Ta3Al2Si4 (space group C2); HSE06; calculated E_gap: 0.00 eV
Ba2SrCaS4 (space group Cmmm); HSE06; calculated E_gap: 3.22 eV
Hf3TaCN3 (space group Pm-3m); PBEsol; calculated E_gap: 0.00 eV
Mg5CdZn2O8 (space group P4/mmm); LDA; calculated E_gap: 0.83 eV